DFT results

orthorhombic YPtGe₂ (Immm, orthorhombic), structure optimized with r2SCAN, axes chosen so that c > b > a by LAK -> product of bulk resistivity and electron mean free path for current along a, with constant mean free path 19.0 ×10⁻¹⁶ Ω m², (ρ₀λ)_b, constant mean free path 45.5 ×10⁻¹⁶ Ω m², ρ₀λ product along c (constant mean free path approximation) 26.8 ×10⁻¹⁶ Ω m², constant-mean-free-path ρλ (harmonic mean over the three principal axes) 26.8 ×10⁻¹⁶ Ω m²
MoB-type WB by hybrid DFT (HSE06) (remark: not checked against measurements) -> product of bulk resistivity and electron mean free path for current along a, with constant mean free path 9.31 ×10⁻¹⁶ Ω m², ρ₀λ product along c (constant mean free path approximation) 15.1 ×10⁻¹⁶ Ω m², product of bulk resistivity and electron mean free path, averaged over current directions, with constant mean free path 10.7 ×10⁻¹⁶ Ω m²